Na adatom on a free-standing 1H-MoSe$_{2}$ monolayer with a V_Se2 column vacancy (top and bottom Se of the same column missing), where it lands, in a periodic sheet of 79 atoms by r2SCAN+rVV10 => E$_{HOMO}$ vs. vacuum level on the side with the atom -4.54 eV, E$_{LUMO}$ − E$_{vac}$ (atom side) -3.94 eV
one Cu atom on free-standing pristine hexagonal bilayer SiO2, where it lands, in a periodic sheet of 84 atoms by r2SCAN+rVV10 => E$_{HOMO}$ vs. vacuum level on the side with the atom -4.78 eV, E$_{LUMO}$ − E$_{vac}$ (atom side) -3.36 eV
one Au atom on free-standing monolayer 1T-HfSe2 with two Se vacancies, one in each face and as close as they can be, where it lands, in a periodic sheet of 46 atoms by r2SCAN+rVV10 (remark: the spin state depends on the k-mesh) => E$_{HOMO}$ vs. vacuum level on the side with the atom -4.86 eV, E$_{LUMO}$ − E$_{vac}$ (atom side) -4.76 eV
one Ti atom on free-standing 1H-MoS$_{2}$ single layer with one column of S (upper and lower) substituted by O, where it lands, in a periodic sheet of 81 atoms by r2SCAN+rVV10 => E$_{HOMO}$ vs. vacuum level on the side with the atom -4.48 eV, E$_{LUMO}$ − E$_{vac}$ (atom side) -4.09 eV
single Ni adatom on free-standing monolayer h-BN with a six-atom ring vacancy, where it lands, in a periodic sheet of 66 atoms by HSE06+rVV10 on r2SCAN+rVV10 geometries => E$_{HOMO}$ vs. vacuum level on the side with the atom -5.32 eV, E$_{LUMO}$ − E$_{vac}$ (atom side) -2.83 eV
single Sb atom on freestanding h-BN monolayer with a 21.8° tilt grain boundary of pentagon-heptagon (5-7) pairs containing B-B bonds, where it lands from above, in a periodic sheet of 96 atoms by HSE06+rVV10 on r2SCAN+rVV10 geometries (remark: the cell has a second, opposite boundary) => E$_{HOMO}$ vs. vacuum level on the side with the atom -5.34 eV, E$_{LUMO}$ − E$_{vac}$ (atom side) -3.10 eV
single Bi atom on freestanding 1T-ZrS$_{2}$ monolayer with one S vacancy in the top S layer, where it lands from above, in a periodic sheet of 47 atoms by r2SCAN+rVV10 => E$_{HOMO}$ vs. vacuum level on the side with the atom -5.54 eV, E$_{LUMO}$ − E$_{vac}$ (atom side) -5.20 eV
one In atom on defect-free freestanding single-layer 1T-PtSe$_{2}$, where it lands, in a periodic sheet of 48 atoms by r2SCAN+rVV10 (remark: the spin state depends on the k-mesh) => E$_{HOMO}$ vs. vacuum level on the side with the atom -4.34 eV, E$_{LUMO}$ − E$_{vac}$ (atom side) -4.13 eV